Computed values

compound	symmetry	theory	remark	result
Ca3La3Al2GaSi3	C2, no. 5	HSE06 hybrid DFT	-	formation energy -0.61 eV/atom
Ba2OsBiO6	R-3, no. 148	r2SCAN+D3(BJ)	not the ground state	volume 15.3 Å³/atom